{"formula": "Co2GaAl", "sg": "Fm-3m", "case": "(110) surface, 4.0 Å film", "xc": "DFT (PBEsol)", "mean distance to the nearest neighbour [Å]": 2.457, "distance between the film's outermost nuclei [Å]": 2.468, "shortest distance between two atoms [Å]": 2.455}
{"formula": "Ir4 Mg1", "case": "(110)-oriented slab, film thickness ~13 Å, {210}-oriented with respect to the parent cubic axes, Pt in place of the outermost Ir", "xc": "DFT (PBEsol)", "mean distance to the nearest neighbour [Å]": 2.627, "height between the outermost atoms [Å]": 11.70, "distance from a replaced site to the nearest atom of the rest of the film [Å]": 2.571}
{"formula": "Mn2VS4", "sg": "C2/m", "case": "(001) surface, 5.2 Å film", "xc": "DFT (PBEsol)", "mean distance to the nearest neighbour [Å]": 2.150, "distance between the film's outermost nuclei [Å]": 4.381, "shortest distance between two atoms [Å]": 2.107}
{"formula": "Cu1 Ni1", "case": "(001)-oriented slab, about 12 Å thick, with silver in place of the outermost copper", "xc": "DFT (PBEsol)", "mean distance to the nearest neighbour [Å]": 2.446, "height between the outermost atoms [Å]": 11.15, "distance from a replaced site to the nearest atom of the rest of the film [Å]": 2.534}
{"formula": "Ge6 Ir4 Y1(100) surface", "sg": "I-42m", "case": "9.9 Å thick film", "xc": "DFT (r2SCAN)", "mean distance to the nearest neighbour [Å]": 2.476, "distance between the film's outermost nuclei [Å]": 8.909, "shortest distance between two atoms [Å]": 2.367}
{"formula": "Mo2 Nb3 W2(10-11) surface", "sg": "R-3m", "case": "3.8 Å thick film", "xc": "DFT (r2SCAN)", "mean distance to the nearest neighbour [Å]": 2.467, "distance between the film's outermost nuclei [Å]": 2.520, "shortest distance between two atoms [Å]": 2.302}
{"formula": "Mg1 Se2 Zn1(100) surface", "sg": "Pmn21", "case": "10.2 Å thick film", "xc": "hybrid DFT (HSE06)", "mean distance to the nearest neighbour [Å]": 2.458, "distance between the film's outermost nuclei [Å]": 8.593, "shortest distance between two atoms [Å]": 2.385}
{"formula": "Mn3Sb", "case": "(111) film, about 9 Å thick, with Rh for the outermost Mn", "xc": "DFT (PBEsol)", "mean distance to the nearest neighbour [Å]": 2.596, "height between the outermost atoms [Å]": 7.136, "distance from a replaced site to the nearest atom of the rest of the film [Å]": 2.572}
{"formula": "In(001) surface", "sg": "P4132", "case": "8.1 Å thick film", "xc": "DFT (r2SCAN)", "mean distance to the nearest neighbour [Å]": 3.148, "distance between the film's outermost nuclei [Å]": 6.990, "shortest distance between two atoms [Å]": 3.112}
{"formula": "Cd2Zn3S4Se", "sg": "Imm2", "case": "(100) surface, 7.9 Å film", "xc": "hybrid DFT (HSE06)", "mean distance to the nearest neighbour [Å]": 2.358, "distance between the film's outermost nuclei [Å]": 6.508, "shortest distance between two atoms [Å]": 2.292}
{"formula": "O1 Zr3(10-10) surface", "sg": "R-3c", "case": "6.5 Å thick film", "xc": "DFT (r2SCAN)", "mean distance to the nearest neighbour [Å]": 2.190, "distance between the film's outermost nuclei [Å]": 4.759, "shortest distance between two atoms [Å]": 2.078}
{"formula": "TaSn", "sg": "P213", "case": "(001) surface, 8.1 Å film", "xc": "DFT (r2SCAN)", "mean distance to the nearest neighbour [Å]": 2.758, "distance between the film's outermost nuclei [Å]": 6.934, "shortest distance between two atoms [Å]": 2.672}
{"formula": "ZrPtSi", "sg": "P63mc", "case": "(10-10) surface, 3.6 Å film", "xc": "DFT (r2SCAN)", "mean distance to the nearest neighbour [Å]": 2.513, "distance between the film's outermost nuclei [Å]": 2.242, "shortest distance between two atoms [Å]": 2.378}
{"formula": "HfWSi", "sg": "Pnma", "case": "(100) surface, 13.8 Å film", "xc": "DFT (r2SCAN)", "mean distance to the nearest neighbour [Å]": 2.562, "distance between the film's outermost nuclei [Å]": 12.78, "shortest distance between two atoms [Å]": 2.400}
{"formula": "Nb", "case": "(111) film, about 11 Å thick, with Ti for the outermost Nb", "xc": "DFT (PBEsol)", "mean distance to the nearest neighbour [Å]": 2.677, "height between the outermost atoms [Å]": 8.327, "distance from a replaced site to the nearest atom of the rest of the film [Å]": 2.523}
{"formula": "Ba2 O1 P2 Sr2(100) surface", "sg": "I4/mmm", "case": "7.2 Å thick film", "xc": "DFT (r2SCAN)", "mean distance to the nearest neighbour [Å]": 2.763, "distance between the film's outermost nuclei [Å]": 5.282, "shortest distance between two atoms [Å]": 2.427}
{"formula": "Mo1 Rh4 Zr5(110) surface", "sg": "P4/mmm", "case": "7.0 Å thick film", "xc": "DFT (r2SCAN)", "mean distance to the nearest neighbour [Å]": 2.745, "distance between the film's outermost nuclei [Å]": 4.756, "shortest distance between two atoms [Å]": 2.645}
{"formula": "Al2 B1 Ga1 P4(11-20) surface", "sg": "P3m1", "case": "3.7 Å thick film", "xc": "hybrid DFT (HSE06)", "mean distance to the nearest neighbour [Å]": 2.130, "distance between the film's outermost nuclei [Å]": 2.452, "shortest distance between two atoms [Å]": 1.866}
{"formula": "Ag1 Mg1 Sr1", "case": "(100)-oriented slab, ca. 8 Å thick, in the ordered crystal's own setting, outermost Ag sites occupied by Au", "xc": "DFT (PBEsol)", "mean distance to the nearest neighbour [Å]": 2.869, "height between the outermost atoms [Å]": 7.458, "distance from a replaced site to the nearest atom of the rest of the film [Å]": 2.652}
{"formula": "In1 O4 Ru1(010) surface", "sg": "P2/c", "case": "11.4 Å thick film", "xc": "hybrid DFT (HSE06)", "remark": "not the ground state", "mean distance to the nearest neighbour [Å]": 1.926, "distance between the film's outermost nuclei [Å]": 10.03, "shortest distance between two atoms [Å]": 1.853}
{"formula": "Br3 K1(11-20) surface", "sg": "R-3m", "case": "10.6 Å thick film", "xc": "hybrid DFT (HSE06)", "mean distance to the nearest neighbour [Å]": 2.727, "distance between the film's outermost nuclei [Å]": 8.204, "shortest distance between two atoms [Å]": 2.533}
{"formula": "Mg2GeO4", "sg": "Fddd", "case": "(001) surface, 8.1 Å film", "xc": "hybrid DFT (HSE06)", "mean distance to the nearest neighbour [Å]": 1.828, "distance between the film's outermost nuclei [Å]": 6.868, "shortest distance between two atoms [Å]": 1.744}
{"formula": "orthorhombic perovskite YGaO3(001) surface", "case": "10.5 Å thick film", "xc": "hybrid DFT (HSE06)", "mean distance to the nearest neighbour [Å]": 2.009, "distance between the film's outermost nuclei [Å]": 9.566, "shortest distance between two atoms [Å]": 1.900}
{"formula": "Hf5 Ru6 Sn1(001) surface", "sg": "Immm", "case": "13.6 Å thick film", "xc": "DFT (r2SCAN)", "mean distance to the nearest neighbour [Å]": 2.721, "distance between the film's outermost nuclei [Å]": 11.50, "shortest distance between two atoms [Å]": 2.630}